First-principles data

## CoSe2 in Fd-3m, (001) surface, 9.6 Å film
r²SCAN results
remark: doubtful: it includes the strain energy of another functional's geometry
E_surf: 0.59 J/m²

## Rh4Pt5Zn(1 1 0) surface in P4/mmm, 5.8 Å thick film
r2SCAN+SOC results
remark: doubtful: it includes the strain energy of another functional's geometry
E_surf: 2.21 J/m²

## MoSi2-type Au2Al(1 0 0) surface in I4/mmm, 6.7 Å thick film
PBEsol results
E_surf: 1.42 J/m²

## Pd2AuCu3(1 1 0) surface in P4/mmm, 6.4 Å thick film
HSE06 results
remark: doubtful: it includes the strain energy of another functional's geometry
E_surf: 1.26 J/m²

## CoPdAs6 in C2/m, (100) surface, 8.4 Å film
LDA results
remark: doubtful: it includes the strain energy of another functional's geometry
E_surf: 1.04 J/m²

## Cr3GaC in Cmcm, (110) surface, 5.4 Å film
MACE-MPA-0 (machine-learned potential) results
E_surf: 2.32 J/m²

## CaZn3Ge2(1 0 0) surface in C2/m, 21.5 Å thick film
vdW-DF2 results
remark: doubtful: it includes the strain energy of another functional's geometry
E_surf: 0.76 J/m²

## Mn5ZnGa4(1 1 0) surface in P4/mmm, 7.6 Å thick film
r²SCAN results
E_surf: 1.26 J/m²

## LaYCrN4(1 1 0) surface in P2_1/m, 7.6 Å thick film
r²SCAN results
E_surf: 1.19 J/m²

## FeB(1 0 0) surface in Cmcm, 5.7 Å thick film
PBEsol results
E_surf: 3.63 J/m²

## Pd5Au2Zn2 in C2/m, (001) surface, 11.3 Å film
HSE06 results
remark: doubtful: it includes the strain energy of another functional's geometry
E_surf: 1.26 J/m²

## ZrTa2C(1 0 0) surface in Cmmm, 4.8 Å thick film
SevenNet-l3i5 (machine-learned potential) results
E_surf: 1.42 J/m²

## Hf2CuZn6(10-10) surface in P-3m1, 9.2 Å thick film
PET-OMat-S (machine-learned potential) results
E_surf: 1.28 J/m²

## Zr4IrGa(1 0 0) surface in I422, 6.6 Å thick film
HSE06 results
remark: doubtful: it includes the strain energy of another functional's geometry
E_surf: 1.96 J/m²

## K2AgVSe4(1 0 0) surface in Fddd, 5.9 Å thick film
PBEsol results
E_surf: 0.76 J/m²

## CaScSe2(10-10) surface in R-3m, 6.8 Å thick film
SOGGA results
remark: doubtful: it includes the strain energy of another functional's geometry
E_surf: 1.17 J/m²